| Compound | System | Theory | Remark | Result |
|---|---|---|---|---|
| 3-layer stack of BN in Ab Bc Ab stacking | stacking listed bottom to top, anions in uppercase | rev-vdW-DF2 | not checked against measurements | mean electrostatic potential at layer 2's atoms minus layer 1's (from the bottom) 154.9 mV; mean electrostatic potential at layer 3's atoms minus layer 2's (from the bottom) -154.9 mV |
| 5-layer stack of WS2 in AbA CaC AcA BaB AbA stacking | stacking listed bottom to top, anions in uppercase | r2SCAN+rVV10 | not checked against measurements | mean electrostatic potential at layer 2's atoms minus layer 1's (from the bottom) 60.6 mV; electron transfer upward from layer 1 to layer 2 -1.71 ×10¹² cm⁻²; mean electrostatic potential at layer 3's atoms minus layer 2's (from the bottom) 0.6 mV; electron transfer upward from layer 2 to layer 3 0.05 ×10¹² cm⁻²; mean electrostatic potential at layer 4's atoms minus layer 3's (from the bottom) 54.8 mV; electron transfer upward from layer 3 to layer 4 -1.69 ×10¹² cm⁻² |
| WSe₂ (5 ML, AbA BcB AbA CaC AcA stacking) | stacking listed bottom to top, anions in uppercase | HSE06 on r2SCAN+rVV10 geometries | not checked against measurements | mean electrostatic potential at layer 2's atoms minus layer 1's (from the bottom) -35.8 mV; mean electrostatic potential at layer 3's atoms minus layer 2's (from the bottom) 44.9 mV; mean electrostatic potential at layer 4's atoms minus layer 3's (from the bottom) 45.0 mV; mean electrostatic potential at layer 5's atoms minus layer 4's (from the bottom) -7.1 mV |
| 3L-MoS₂ in the AbA/BcB/CaC configuration | stacking listed bottom to top, anions in uppercase | optB86b-vdW | not checked against measurements | mean electrostatic potential at layer 2's atoms minus layer 1's (from the bottom) -50.2 mV; mean electrostatic potential at layer 3's atoms minus layer 2's (from the bottom) -66.2 mV |